Within harmonic transition-state theory on r²SCAN+rVV10//rev-vdW-DF2, SiH* dissociation to H* and Si* on the Si-terminated (112) surface of tetragonal MoSi2 (remark: the same calculation in rev-vdW-DF2 missed its lab check on barriers; the saddle is mainly another motion than the bond's breaking) is found to have a log10 of the site-normalized backward rate constant in s⁻¹ at unit coverages, 300 °C of 5.6.

the reaction C2H6* → 2 CH3* on Mo(111) was studied in harmonic transition-state theory on RPBE//rev-vdW-DF2, where its log10 of the site-normalized backward rate constant in s⁻¹ at unit coverages, 300 °C equals -4.4 and its common logarithm of the reaction probability per molecule striking the surface from the gas at 300 °C equals -20.1.

Mo(NH2)(HF)F3* dissociation to Mo(NH2)F3* + HF* on β-Mo2N(001) (Mo/N termination) was studied in harmonic transition-state theory on optB88-vdW//rev-vdW-DF2 (remark: the same calculation in rev-vdW-DF2 missed its lab check on barriers; a lower minimum than the products' lies just after the saddle), where its log10 of the site-normalized backward rate constant in s⁻¹ at unit coverages, 300 °C equals 10.5.

AlHCl(a) → AlCl(a) + H(a) on CoAl(110)-Al/Co was studied in harmonic transition-state theory on RPBE//rev-vdW-DF2, where its log10 of the site-normalized backward rate constant in s⁻¹ at unit coverages, 300 °C equals 11.7.

Within harmonic transition-state theory on r²SCAN+rVV10//rev-vdW-DF2, CH3CCH* → CH2CCH* + H* on the Al-terminated RuAl(100) surface (remark: the same calculation in rev-vdW-DF2 missed its lab check on barriers) is found to have a log10 of the site-normalized backward rate constant in s⁻¹ at unit coverages, 300 °C of 1.0 and a common logarithm of the reaction probability per molecule striking the surface from the gas at 300 °C of -3.2.

the elementary step NH3* + O* → NH2* + OH* on Co(0001) was studied in harmonic transition-state theory on optB88-vdW//rev-vdW-DF2 (remark: the same calculation in rev-vdW-DF2 missed its lab check on barriers), where its log10 of the site-normalized backward rate constant in s⁻¹ at unit coverages, 300 °C equals 7.8.

Within harmonic transition-state theory on optB88-vdW//rev-vdW-DF2, C2H2(ads) → 2 CH(ads) on Ir(111) with 23.3 preadsorbed B atoms per nm² (1.03 nm² of surface per periodic cell) (remark: the same calculation in rev-vdW-DF2 missed its lab check on clean surfaces' barriers; the surface itself rearranges; the layer rearranges into a lower form than its reference; the saddle has no imaginary mode on a rigid slab; the layer rearranges into a higher form than its reference, and a lower one may exist; the search may have missed a lower arrangement of the layer) is found to have a log10 of the site-normalized backward rate constant in s⁻¹ at unit coverages, 300 °C of -10.3.

the SiFI3(a) → SiI3(a) + F(a) step on the C49-TiSi2(021) slab terminated by Si (bulk cell with a < c < b) was studied in harmonic transition-state theory on r²SCAN+rVV10//rev-vdW-DF2 (remark: the same calculation in rev-vdW-DF2 missed its lab check on barriers; the surface itself rearranges; an adsorbate has partly split; the path may rise further; only an estimate, as no saddle converged), where its log10 of the site-normalized backward rate constant in s⁻¹ at unit coverages, 300 °C equals 3.8.

the reaction H2* + Cl* → HCl* + H* on Ru(0001) precovered with 6.9 Cl per nm² (1.02 nm² of surface per periodic cell) was studied in harmonic transition-state theory on RPBE//rev-vdW-DF2 (remark: an adsorbed state may be short-lived), where its log10 of the site-normalized backward rate constant in s⁻¹ at unit coverages, 300 °C equals 0.9.

the reaction NbH(Cp)* → NbH* + (Cp)* on Si-terminated NbSi2(10-12) was studied in harmonic transition-state theory on rev-vdW-DF2 (remark: this method missed its lab check on barriers; the surface itself rearranges; no saddle, and the path may rise further), where its log10 of the site-normalized backward rate constant in s⁻¹ at unit coverages, 300 °C equals 8.6.

the AlH(CH3)2Br* + TiBr3* ⟶ Ti(CH3)Br3* + AlH(CH3)Br* step at the Al-terminated γ-TiAl (110) slab was studied in harmonic transition-state theory on r²SCAN+rVV10//rev-vdW-DF2 (remark: the same calculation in rev-vdW-DF2 missed its lab check on barriers; the energy of spin polarization is rev-vdW-DF2's; the path may rise further; the barrier may be far too high, as the path may not begin at the reactant's lowest pose; only an estimate, as no saddle converged; the slab's lower magnetic state isn't used), where its log10 of the site-normalized backward rate constant in s⁻¹ at unit coverages, 300 °C equals 6.2.

Within harmonic transition-state theory on optB88-vdW//rev-vdW-DF2, the reaction SiH3I* → SiH3* + I* on Si-terminated TaSi2(10-12) (remark: the same calculation in rev-vdW-DF2 missed its lab check on barriers; the surface itself rearranges; it probably has a faster way to split; the saddle is mainly another motion than the bond's breaking) is found to have a log10 of the site-normalized backward rate constant in s⁻¹ at unit coverages, 300 °C of 0.1.

the reaction CO* → C* + O* on Al-terminated θ-CuAl2(001) precovered with 10.9 O per nm² (1.46 nm² of surface per periodic cell) was studied in harmonic transition-state theory on rev-vdW-DF2 (remark: this method missed its lab check on clean surfaces' barriers; the surface itself rearranges; the layer rearranges into a higher form than its reference, and a lower one may exist; the layer has a lower arrangement that the search missed; the saddle has no imaginary mode on a rigid slab; may include a further rebuilding of the surface; the saddle is mainly another motion than the bond's breaking), where its log10 of the site-normalized backward rate constant in s⁻¹ at unit coverages, 300 °C equals -15.0.

Within harmonic transition-state theory on r²SCAN+rVV10//rev-vdW-DF2, EtCp–SiCl bond scission in adsorbed cyclo[C(CH2CH3)(SiCl)CHCHCHCH] on Ni/Si-terminated NiSi(111) (both fragments adsorbed) (remark: the same calculation in rev-vdW-DF2 missed its lab check on barriers) is found to have a log10 of the site-normalized backward rate constant in s⁻¹ at unit coverages, 300 °C of -2.5.

Within harmonic transition-state theory on RPBE//rev-vdW-DF2, the reaction Rh(EtCp)(chd)* → Rh(chd)* + (EtCp)* on Rh(111) (chd: 1,3-cyclohexadiene) (remark: the path may rise further; only an estimate, as no saddle converged) is found to have a log10 of the site-normalized backward rate constant in s⁻¹ at unit coverages, 300 °C of -6.9 and a common logarithm of the reaction probability per molecule striking the surface from the gas at 300 °C of -15.2.

Within harmonic transition-state theory on RPBE//rev-vdW-DF2, Al(CH3CH(CH2)CH3)2(Cp)* → Al(CH3CH(CH2)CH3)(Cp)* + CH3CH(CH2)CH3* on the Al/Sc-terminated Al3Sc(111) surface is found to have a log10 of the site-normalized backward rate constant in s⁻¹ at unit coverages, 300 °C of 4.7 and a common logarithm of the reaction probability per molecule striking the surface from the gas at 300 °C of -16.0.

the reaction N2* → 2 N* on Si-terminated CoSi2(111) precovered with 16.1 Si per nm² (1.12 nm² of surface per periodic cell) was studied in harmonic transition-state theory on RPBE//rev-vdW-DF2 (remark: the surface itself rearranges; the products may have a lower form, or attract), where its log10 of the site-normalized backward rate constant in s⁻¹ at unit coverages, 300 °C equals 4.0.

Within harmonic transition-state theory on optB88-vdW//rev-vdW-DF2, the reaction Al(CH3)2F* → Al(CH3)2* + F* on W(110) (remark: the same calculation in rev-vdW-DF2 missed its lab check on barriers) is found to have a log10 of the site-normalized backward rate constant in s⁻¹ at unit coverages, 300 °C of 11.5 and a common logarithm of the reaction probability per molecule striking the surface from the gas at 300 °C of 0.0.

SiI4(a) → SiI3(a) + I(a) on CoSi(100)-Co/Si was studied in harmonic transition-state theory on r²SCAN+rVV10//rev-vdW-DF2 (remark: the same calculation in rev-vdW-DF2 missed its lab check on barriers; the slab's lower magnetic state isn't used; further bonds break past the saddle), where its log10 of the site-normalized backward rate constant in s⁻¹ at unit coverages, 300 °C equals 10.3 and its common logarithm of the reaction probability per molecule striking the surface from the gas at 300 °C equals 0.0.

Within harmonic transition-state theory on RPBE//rev-vdW-DF2, dissociation of adsorbed AlH(N(CH3)2) into adsorbed AlH and adsorbed N(CH3)2 on Al/Ir-terminated IrAl(110) (remark: the barrier may be far too high, as the path may not begin at the reactant's lowest pose) is found to have a log10 of the site-normalized backward rate constant in s⁻¹ at unit coverages, 300 °C of 10.0.

O atom transfer from adsorbed WOF to the Si-terminated (112) surface of tetragonal WSi2, leaving WF* was studied in harmonic transition-state theory on rev-vdW-DF2 (remark: this method missed its lab check on barriers; the surface itself rearranges), where its log10 of the site-normalized backward rate constant in s⁻¹ at unit coverages, 300 °C equals 2.7.

Within harmonic transition-state theory on r²SCAN+rVV10//rev-vdW-DF2, SiH3N(C(CH3)(NCH(CH3)2))(CH(CH3)2)* → SiH2N(C(CH3)(NCH(CH3)2))(CH(CH3)2)* + H* on the Ni-terminated δ-Ni2Si(100) surface (axes b < a < c) (remark: the same calculation in rev-vdW-DF2 missed its lab check on barriers; it probably has a faster way to split) is found to have a log10 of the site-normalized backward rate constant in s⁻¹ at unit coverages, 300 °C of 8.6 and a common logarithm of the reaction probability per molecule striking the surface from the gas at 300 °C of 0.0.

the reaction cyclo[CH(SiCl3)CHCHCHCH]* → cyclo[CH(SiCl2)CHCHCHCH]* + Cl* on Sc/Si-terminated ScSi(010) (axes c < a < b) was studied in harmonic transition-state theory on r²SCAN+rVV10//rev-vdW-DF2 (remark: the same calculation in rev-vdW-DF2 missed its lab check on barriers; the program warned about an electronic state), where its log10 of the site-normalized backward rate constant in s⁻¹ at unit coverages, 300 °C equals -11.5.

the reaction Al(CH3CH(CH2)CH3)2(CH3)* → Al(CH3CH(CH2)CH3)2* + CH3* on Al-terminated Al3Ta(110) was studied in harmonic transition-state theory on optB88-vdW//rev-vdW-DF2 (remark: the same calculation in rev-vdW-DF2 missed its lab check on barriers), where its log10 of the site-normalized backward rate constant in s⁻¹ at unit coverages, 300 °C equals 8.0 and its common logarithm of the reaction probability per molecule striking the surface from the gas at 300 °C equals 0.0.